First-principles data

transition-state theory on rev-vdW-DF2//r²SCAN+rVV10 predicts that H2 adsorbed on a full inhibitor layer of hexamethyldisilazane (bound by SiMe3(NHSiMe3) + H* → SiC3H9* + SiC3H11N; 2.8 per nm²) on a-SiO2 slab with 4.1 surface OH per nm² (1.45 nm² surface unit cell) (remark: r2SCAN+rVV10 missed its lab check on layers' densities and losses; one patch of a glass that a learned potential made; the slab has a lower form) has a log10 of the rate constant of molecular desorption in s⁻¹ (150 °C) of 11.9, a log10 of the rate constant of molecular desorption in s⁻¹ (250 °C) of 11.8, a log10 of the rate constant of molecular desorption in s⁻¹ (350 °C) of 11.7 and a log10 of the rate constant of molecular desorption in s⁻¹ (450 °C) of 11.6.
transition-state theory on optB88-vdW//r²SCAN+rVV10 gives dicarbonyl(methylcyclopentadienyl)(nitrosyl)molybdenum adsorbed on a full inhibitor layer of acetic acid (bound by AcOH → C2H3O2* + ½ H2; 7.4 per nm²) on bare W(110) (1.48 nm² cell) (remark: not checked against measurements; with estimated vibrations) a log10 of the rate constant of molecular desorption in s⁻¹ (150 °C) of 11.5 and a log10 of the rate constant of molecular desorption in s⁻¹ (250 °C) of 12.7.
transition-state theory on rev-vdW-DF2//r²SCAN+rVV10 predicts that H2 adsorbed on a full inhibitor layer of bis(dimethylamino)dimethylsilane (bound by SiMe2(NMe2)2 + H* → SiC4H12N* + C2H7N; 3.1 per nm²) on a-Ta2O5 slab with 4.7 surface OH per nm² (1.27 nm² surface unit cell) (remark: r2SCAN+rVV10 missed its lab check on layers' densities and losses; one patch of a glass that a learned potential made; the slab has a lower form) has a log10 of the rate constant of molecular desorption in s⁻¹ (150 °C) of 11.9, a log10 of the rate constant of molecular desorption in s⁻¹ (250 °C) of 11.8, a log10 of the rate constant of molecular desorption in s⁻¹ (350 °C) of 11.7 and a log10 of the rate constant of molecular desorption in s⁻¹ (450 °C) of 11.7.
transition-state theory on optB88-vdW//r²SCAN+rVV10 gives (cyclopentadienyl)tris(dimethylamido)hafnium adsorbed on a full inhibitor layer of hexanethiol (bound by HexSH → C6H13S* + ½ H2; 6.1 per nm²) on Cu(111) (clean surface) (1.48 nm² surface unit cell) (remark: not checked against measurements; with estimated vibrations) a log10 of the rate constant of molecular desorption in s⁻¹ (150 °C) of 12.6.
transition-state theory on optB88-vdW//r²SCAN+rVV10 predicts that tetrakis(dimethylamido)hafnium adsorbed on a full inhibitor layer of butylphosphonic acid (bound by BuPO3H2 → PC4H10O3* + ½ H2; 5.6 per nm²), less one molecule per cell, on clean TiN (100) facet (1.78 nm² surface unit cell) (remark: not checked against measurements; with estimated vibrations) has a log10 of the rate constant of molecular desorption in s⁻¹ (150 °C) of 10.8 and a log10 of the rate constant of molecular desorption in s⁻¹ (250 °C) of 12.4.
transition-state theory on HSE06-D3(BJ)//r²SCAN+rVV10 gives tetrakis(dimethylamido)hafnium adsorbed on a full inhibitor layer of ethanol (bound by EtOH + OH* → C2H5O* + H2O; 4.5 per nm²) on hydroxylated monoclinic ZrO2(-111), with 4.5 bridging OH per nm² (1.33 nm² cell) (remark: not checked against measurements; with estimated vibrations) a log10 of the rate constant of molecular desorption in s⁻¹ (150 °C) of 11.8.
transition-state theory on rev-vdW-DF2//r²SCAN+rVV10 gives H2 adsorbed on a full inhibitor layer of methanesulfonic acid (bound by MeSO3H + OH* → CH3SO3* + H2O; 3.6 per nm²) on a-Al2O3 slab with 7.2 surface OH per nm² (1.11 nm² surface unit cell) (remark: r2SCAN+rVV10 missed its lab check on layers' densities and losses; one patch of a glass that a learned potential made; the reference surface relaxed to a lower form; the slab has a lower form) a log10 of the rate constant of molecular desorption in s⁻¹ (250 °C) of 12.9, a log10 of the rate constant of molecular desorption in s⁻¹ (350 °C) of 12.9 and a log10 of the rate constant of molecular desorption in s⁻¹ (450 °C) of 12.9.
transition-state theory on ωB97M-V//r²SCAN+rVV10 predicts that tetrakis(dimethylamido)hafnium adsorbed on a full inhibitor layer of 2,2,6,6-tetramethyl-3,5-heptanedione (enol) (bound by Hthd + OH* → C11H19O2* + H2O; 1.7 per nm²) on amorphous HfO2 with 6.7 OH per nm² (1.19 nm² cell) (remark: not checked against measurements; one patch of a glass that a learned potential made; with estimated vibrations) has a log10 of the rate constant of molecular desorption in s⁻¹ (150 °C) of 11.4 and a log10 of the rate constant of molecular desorption in s⁻¹ (250 °C) of 12.9.
transition-state theory on optB88-vdW//r²SCAN+rVV10 gives tetrakis(dimethylamido)hafnium adsorbed on (0001)-oriented 4H-SiC whose topmost Si atoms each carry one OH (0.98 nm² surface unit cell) (remark: not checked against measurements; on the hexagonally stacked one of this polytype's two terraces) a log10 of the rate constant of molecular desorption in s⁻¹ (150 °C) of 10.3 and a log10 of the rate constant of molecular desorption in s⁻¹ (250 °C) of 12.6.
transition-state theory on r²SCAN+rVV10 predicts that MoO2Cl2 adsorbed on a full inhibitor layer of 3-hexyne (bound by hexyne → C6H9* + ½ H2; 3.2 per nm²), less one molecule per cell, on Ru(0001) (clean surface) (1.57 nm² surface unit cell) (remark: not checked against measurements; with estimated vibrations) has a log10 of the rate constant of molecular desorption in s⁻¹ (250 °C) of 12.3.
transition-state theory on optB88-vdW//r²SCAN+rVV10 gives tetrakis(dimethylamido)hafnium adsorbed on a full inhibitor layer of butanethiol (bound by BuSH → C4H9S* + H*; 5.1 per nm²) on clean C54-TiSi2(001) surface (1.57 nm² surface unit cell) (remark: not checked against measurements; the slab has a lower form; with estimated vibrations) a log10 of the rate constant of molecular desorption in s⁻¹ (150 °C) of 11.1 and a log10 of the rate constant of molecular desorption in s⁻¹ (250 °C) of 12.7.
transition-state theory on r²SCAN+rVV10 gives tetrakis(dimethylamido)hafnium adsorbed on a full inhibitor layer of 3-hexyne (bound by hexyne + H* → C6H11*; 2.7 per nm²) on a-TiO2 slab with 4.1 surface OH per nm² (1.46 nm² surface unit cell) (remark: not checked against measurements; one patch of a glass that a learned potential made; with estimated vibrations) a log10 of the rate constant of molecular desorption in s⁻¹ (150 °C) of 12.4.
transition-state theory on rev-vdW-DF2//r²SCAN+rVV10 gives butylphosphonic acid adsorbed on Si(100)-(2×1) with H-Si-Si-H surface dimers (one H per dimer atom) (1.18 nm² surface unit cell) (remark: not checked against measurements) a log10 of the rate constant of molecular desorption in s⁻¹ (150 °C) of 12.0.
transition-state theory on r²SCAN+rVV10 gives H2 adsorbed on amorphous Si3N4 with 4.3 NH2 and 4.3 NH per nm², carrying the product of Ru(dmbd)(CO)3 → Ru(dmbd)(CO)2* + CO (1.16 nm² surface unit cell) (remark: not checked against measurements; one patch of a glass that a learned potential made; the slab has a lower form) a log10 of the rate constant of molecular desorption in s⁻¹ (450 °C) of 13.2.
transition-state theory on rev-vdW-DF2//r²SCAN+rVV10 gives HfCl4 adsorbed on a full inhibitor layer of 3-hexyne (bound by hexyne → C6H9* + ½ H2; 3.3 per nm²) on Mo(110) (clean surface) (1.54 nm² surface unit cell) (remark: not checked against measurements; with estimated vibrations) a log10 of the rate constant of molecular desorption in s⁻¹ (150 °C) of 12.7.